First-principles data

At the DFT (PBEsol) level, the H adatom on the (110) surface of RuAl (space group Pm-3m, cubic) (non-reconstructed (5 4 -1) slab, steps ∥ [1-11], 10.9 Å terraces, 10.3 Å of step per H atom) (remark: the same calculation in r2SCAN+rVV10 missed its lab check; the binding is too near zero to tell its sign) shows an energetic preference for the best step site over the best terrace site (positive for accumulation at steps) of -0.04 eV, a step energy change Δβ per unit length (H moved from terrace to step) of 4 meV/Å, a log10 enrichment factor of the preferred step site over the preferred terrace site from dilute-limit Boltzmann statistics at 25 °C of -0.7, a log10 enrichment factor of the preferred step site over the preferred terrace site from dilute-limit Boltzmann statistics at 200 °C of -0.4 and a log10 enrichment factor of the preferred step site over the preferred terrace site from dilute-limit Boltzmann statistics at 400 °C of -0.3.
According to r2SCAN+rVV10 on rescaled PBEsol geometries, adsorbed atomic Cl on the (111) surface of Al (space group Fm-3m) (unreconstructed, with the B step (close-packed, with a triangular microfacet), on the vicinal (332) surface with terraces 13.1 Å wide, one Cl per 8.5 Å of step) (remark: this method missed its lab check) has an energetic preference for the best step site over the best terrace site (positive for accumulation at steps) of 0.39 eV, a step energy change Δβ per unit length (Cl moved from terrace to step) of -46 meV/Å, a log10 enrichment factor of the preferred step site over the preferred terrace site from dilute-limit Boltzmann statistics at 25 °C of 6.6, a log10 enrichment factor of the preferred step site over the preferred terrace site from dilute-limit Boltzmann statistics at 200 °C of 4.2 and a log10 enrichment factor of the preferred step site over the preferred terrace site from dilute-limit Boltzmann statistics at 400 °C of 2.9.
According to RPBE on rescaled PBEsol geometries, adsorbed atomic N on the (110) surface of NiAl (space group Pm-3m) (unreconstructed, with the step along [1-11], on the vicinal (5 4 -1) surface with terraces 10.5 Å wide, one N per 9.9 Å of step) (remark: the same calculation in r2SCAN+rVV10 missed its lab check) has an energetic preference for the best step site over the best terrace site (positive for accumulation at steps) of 0.27 eV, a step energy change Δβ per unit length (N moved from terrace to step) of -27 meV/Å, a log10 enrichment factor of the preferred step site over the preferred terrace site from dilute-limit Boltzmann statistics at 25 °C of 4.6, a log10 enrichment factor of the preferred step site over the preferred terrace site from dilute-limit Boltzmann statistics at 200 °C of 2.9 and a log10 enrichment factor of the preferred step site over the preferred terrace site from dilute-limit Boltzmann statistics at 400 °C of 2.0.